DFT results

formula  case  method  remark  ²⁹Si isotropic hf coupling (Axx + Ayy + Azz)/3 [MHz]  anisotropic HF interaction constant b for ²⁹Si (defined by A∥ = a + 2b) [MHz]
silicon  boron on a lattice site paired with the silicon self-interstitial, charge 0, spin 1/2, about Cs symmetry, nucleus: Si with 4 Si at 2.33 to 2.36 Å, 3.25 Å from the atom with the most spin  DD-PBE0 on HSE06 geometries  this charge is never the stable one; the isotropic part lacks core polarization  -68.2  -16.6